Simulation summary

| Crystal | Functional | Remark | Result |
|---|---|---|---|
| interface of Cd₀.₅Mg₀.₅Te with Hg₀.₁₂₅Cd₀.₈₇₅Te grown on Cd₀.₅Mg₀.₅Te(001) | HSE06+SOC | - | ΔE_c (second layer relative to the first layer) -0.657 eV; ΔE_v (first layer relative to the second layer) -0.420 eV; computed band gap of the first layer 2.084 eV; computed band gap of the second layer 1.008 eV |
| interface of Hg₀.₆₂₅Cd₀.₃₇₅S₀.₉₃₇₅Se₀.₀₆₂₅ with Hg₀.₅Cd₀.₅S grown on InP(001) | HSE06+SOC | - | ΔE_c (second layer relative to the first layer) 0.156 eV; ΔE_v (first layer relative to the second layer) 0.112 eV; computed band gap of the first layer 0.893 eV; computed band gap of the second layer 1.161 eV |
| interface of Ge₀.₈₇₅Sn₀.₁₂₅ with In₀.₃₁₂₅Ga₀.₆₈₇₅P grown on GaAs(110) | HSE06+SOC | this method failed a lab check: barrier for electrons | ΔE_c (second layer relative to the first layer) 0.438 eV |
| interface of InAs₀.₀₆₂₅P₀.₉₃₇₅ with InAs₀.₆₈₇₅P₀.₃₁₂₅ grown on InP(001) | HSE06+SOC | - | ΔE_c (second layer relative to the first layer) -0.295 eV; ΔE_v (first layer relative to the second layer) -0.383 eV; computed band gap of the first layer 1.309 eV; computed band gap of the second layer 0.631 eV |
| interface of Hg₀.₄₃₇₅Cd₀.₅₆₂₅Te with CdSe₀.₄₃₇₅Te₀.₅₆₂₅ grown on CdTe(001) | HSE06+SOC | - | ΔE_c (second layer relative to the first layer) 0.211 eV; ΔE_v (first layer relative to the second layer) 0.333 eV; computed band gap of the first layer 0.516 eV; computed band gap of the second layer 1.060 eV |
| interface of In₀.₅Al₀.₅As with In₀.₉₃₇₅Al₀.₀₆₂₅As₀.₁₂₅P₀.₈₇₅ grown on InP(001) | HSE06+SOC | - | ΔE_c (second layer relative to the first layer) -0.201 eV; ΔE_v (first layer relative to the second layer) 0.134 eV; computed band gap of the first layer 1.429 eV; computed band gap of the second layer 1.362 eV |
| NaNbO3/YSc0.25In0.75O3 on NaNbO3(001) | a dielectric-dependent hybrid+SOC | this method failed a lab check: barrier for electrons | ΔE_c (second layer relative to the first layer) 2.422 eV |
| interface of InAs₀.₃₇₅P₀.₆₂₅ with InP grown on InP(110) | HSE06+SOC | - | ΔE_c (second layer relative to the first layer) 0.134 eV; ΔE_v (first layer relative to the second layer) 0.273 eV; computed band gap of the first layer 0.977 eV; computed band gap of the second layer 1.384 eV |
| interface of AlAs with Al₀.₃₁₂₅Ga₀.₆₈₇₅As grown on In₀.₀₆₂₅Al₀.₉₃₇₅As(001) | HSE06+SOC | - | ΔE_c (second layer relative to the first layer) 0.087 eV; ΔE_v (first layer relative to the second layer) -0.415 eV; computed band gap of the first layer 1.953 eV; computed band gap of the second layer 1.625 eV |
| interface of GaSb with In₀.₅₆₂₅Ga₀.₄₃₇₅As₀.₅Sb₀.₅ grown on GaSb(110) | HSE06+SOC | - | ΔE_c (second layer relative to the first layer) -0.546 eV; ΔE_v (first layer relative to the second layer) 0.241 eV; computed band gap of the first layer 0.593 eV; computed band gap of the second layer 0.288 eV |
| β-Al0.75In0.25GaO3/β-In0.25Ga1.75O3 on β-Al0.75In0.25GaO3(−201) | a dielectric-dependent hybrid+SOC | - | ΔE_c (second layer relative to the first layer) -0.540 eV; computed band gap of the first layer 5.516 eV; computed band gap of the second layer 4.867 eV |
| interface of Ge with Si₀.₂₈₁₂₅Ge₀.₆₅₆₂₅Sn₀.₀₆₂₅ grown on Si₀.₂₅Ge₀.₇₅(001) | HSE06+SOC | - | ΔE_c (second layer relative to the first layer) -0.043 eV; ΔE_v (first layer relative to the second layer) 0.148 eV; computed band gap of the first layer 0.704 eV; computed band gap of the second layer 0.808 eV |